First-principles data

formula	space group	case	theory	E_vac − E_VBM [eV]
delta′-SrSiO3(10-2) slab	No. 14	outermost layer O (out of SrO), subsurface Sr (out of SrO) and Si, from the bulk band edges	r²SCAN	5.63